1. an isolated pair of neutral Y and Ta atoms, lowest electronic state found, spin-unrestricted: scalar-relativistic MP2 (remark: less sure, as one determinant describes the pair poorly; unlike r2SCAN's) number of excess majority-spin electrons at a distance of 2.2 Å 0.00
2. single gas-phase pair of neutral S and Br atoms, lowest electronic state found, spin-unrestricted: scalar-relativistic r2SCAN number of excess majority-spin electrons at a distance of 1.1 Å 1, number of excess majority-spin electrons at a distance of 1.2 Å 1, number of excess majority-spin electrons at a distance of 1.3 Å 1, number of excess majority-spin electrons at a distance of 1.4 Å 1, number of excess majority-spin electrons at a distance of 1.5 Å 1, number of excess majority-spin electrons at a distance of 1.6 Å 1